Calculated properties

At the r²SCAN+rVV10 level, CuNi(CN)4 (space group Cmcm, #63) shows a density ρ of 2.60 g/cm³, an energy relative to the most stable decomposition products of 406 meV atom⁻¹ and a cohesive energy of 5.52 eV per atom.
According to r2SCAN, tau-boride Co21Al2B6 has a density ρ of 8.04 g/cm³, an energy relative to the most stable decomposition products of 32 meV atom⁻¹, a cohesive energy of 5.11 eV per atom and a total DOS at the Fermi energy of 0.84 per eV per atom.
According to r²SCAN+rVV10, Sr2Pt2Si (space group C2/c, #15) has a density ρ of 8.68 g/cm³, an energy relative to the most stable decomposition products of 46 meV atom⁻¹, a cohesive energy of 5.13 eV per atom and a total DOS at the Fermi energy of 0.41 per eV per atom.
According to r²SCAN+U, Ba8Ca8CrMo7F56 (space group P1, #1) has a density ρ of 4.45 g/cm³ and an energy relative to the most stable decomposition products of 28 meV atom⁻¹.
According to r²SCAN+rVV10, CaPb3Te4 (space group Cmmm, #65) has a density ρ of 7.20 g/cm³, an energy relative to the most stable decomposition products of 14 meV atom⁻¹ and a cohesive energy of 3.53 eV per atom.
According to PBEsol, ScHf6N (space group C2/c, #15) has a density ρ of 12.01 g/cm³, an energy relative to the most stable decomposition products of 24 meV atom⁻¹ and a total DOS at the Fermi energy of 0.82 per eV per atom.
According to r²SCAN+rVV10, Pb3SnTe4 (space group P4/mmm, #123) has a density ρ of 7.69 g/cm³, an energy relative to the most stable decomposition products of 4 meV atom⁻¹ and a cohesive energy of 3.26 eV per atom.
At the PBEsol level, Ag16Mg7TeO32 (space group I-4, #82) shows a density ρ of 6.55 g/cm³, an energy relative to the most stable decomposition products of 109 meV atom⁻¹ and a total DOS at the Fermi energy of 0.19 per eV per atom.
According to r2SCAN, GaVO4 (space group I-4) has a density ρ of 2.64 g/cm³, an energy relative to the most stable decomposition products of 40 meV atom⁻¹ and a cohesive energy of 5.41 eV per atom.
At the r²SCAN+rVV10 level, La4Pd3Sn (space group Pmm2, #25) shows a density ρ of 7.65 g/cm³, an energy relative to the most stable decomposition products of 57 meV atom⁻¹, a cohesive energy of 5.03 eV per atom and a total DOS at the Fermi energy of 0.67 per eV per atom.
At the r²SCAN+rVV10 level, PdTiTe2 (space group P-3m1, #164) shows a density ρ of 7.79 g/cm³, an energy relative to the most stable decomposition products of 96 meV atom⁻¹, a cohesive energy of 4.21 eV per atom and a total DOS at the Fermi energy of 0.35 per eV per atom.
According to LDA, Zr3C2N (space group P-3m1, #164) has a density ρ of 7.06 g/cm³, an energy relative to the most stable decomposition products of 8 meV atom⁻¹ and a total DOS at the Fermi energy of 0.18 per eV per atom.
At the r²SCAN0 level, Hf7WO16 (space group Fm-3m, #225) shows a density ρ of 11.07 g/cm³ and an energy relative to the most stable decomposition products of 85 meV atom⁻¹.
At the r2SCAN level, ReSbO6 (space group R-3, #148) shows a density ρ of 6.89 g/cm³, an energy relative to the most stable decomposition products of 45 meV atom⁻¹ and a cohesive energy of 4.89 eV per atom.
According to r²SCAN+rVV10, Sb3AsTe6 (space group Cm) has a density ρ of 6.31 g/cm³, an energy relative to the most stable decomposition products of 7 meV atom⁻¹ and a cohesive energy of 2.74 eV per atom.
According to r²SCAN+rVV10, Ag16Be8Sn8CTe32 (space group P1) (no spin) has a density ρ of 5.96 g/cm³, a cohesive energy of 3.14 eV per atom and a total DOS at the Fermi energy of 0.05 per eV per atom.